Calculated properties

formula & symmetry & case & theory & remark & result \\
\hline
trigonal LaDyCu2Si2 & P-3m1 & - & r2SCAN meta-GGA & - & volume 20.2 Å³/atom \\
wurtzite-derived BeSiN2 & - & +1.5% biaxial strain in the (001) plane, other dimensions held & HSEsol & - & calculated smallest direct gap 6.593 eV \\
Ca2Au5Al2 & P4/mmm & +1% biaxial strain in the (100) plane & HSE06 hybrid DFT & doubtful & density of states within about 0.2 eV of the Fermi level 0.272 states/eV per atom \\
C54 TiGe2 & Fddd & +1% uniaxial strain along [100] & PBEsol+DMFT & - & largest lasting moment of a d shell in the paramagnet 0.077 μB; largest instantaneous moment of a d shell 1.638 μB; mass enhancement of the quasiparticles 1.114 \\
rhombohedral ordered Sn0.375Ge0.625 & R3m & - & rSCAN & doubtful: it includes the strain energy of another functional's geometry & formation energy 0.09 eV/atom \\
tetragonal PbHgZnTe3 & I4mm & at 4 GPa & DFT (PBEsol) & - & volume 26.1 Å³/atom \\
orthorhombic BaSrHfS4 & Cmmm & +0.5% biaxial strain in the (001) plane & vdW-DF3-opt2 & doubtful & hole mass (harmonic mean over directions) 0.848 m_e \\
monoclinic LiAs3O8 & C2/m & - & G0W0+BSE & - & binding energy of the lowest direct exciton 0.653 eV; energy of the lowest bright exciton 3.974 eV; refractive index at 589 nm with excitons 1.818 \\
tetragonal Sc2MnIr2NiAl2 & P-4m2 & - & DFT (PBEsol) & - & transverse speed of sound in a polycrystal 2.577 km/s; elastic Debye temperature 354.5 K \\
rhombohedral Zn3In2Se6 & R3 & - & r2SCAN meta-GGA & - & volume 25.7 Å³/atom \\
monoclinic Hf3As4 & C2/m & - & DFT (PBEsol) & - & volume 21.3 Å³/atom \\
tetragonal Sr3Sc2O6 & I4/mmm & - & optB88-vdW & - & mean electron effective mass 1.36 m_e \\
trigonal MnBi2O6 & P-31m & - & PET-OMat-S (machine-learned potential) & not the ground state & bulk modulus 90 GPa \\
alpha-Mg2V2O7 & P21/c & -3% uniaxial strain along [010] & HSE06 hybrid DFT & - & lowest optical phonon at the zone centre (negative if imaginary) 117.9 cm⁻¹ \\
tetragonal NaLiRaSnSe4 & I-4 & -1.6% biaxial strain in the (001) plane & HSE06 hybrid DFT & - & onset of strong absorption (10 per μm) 3.592 eV; reflectance at 589 nm 16.38 %; refractive index at 589 nm 2.360; extinction coefficient at 589 nm 0.000; refractive index at 193 nm 2.351; extinction coefficient at 193 nm 1.606 \\
tetragonal V5Mo3 & P4/mmm & +1.2% uniaxial strain along [001] & r2SCAN meta-GGA & - & lattice constant a 3.037 Å; lattice constant c 12.26 Å; density 7.966 g/cm³; mean distance to the nearest neighbour 2.633 Å; shortest distance from Mo to its first shell of neighbours 2.627 Å; longest distance from Mo to its first shell of neighbours 2.652 Å \\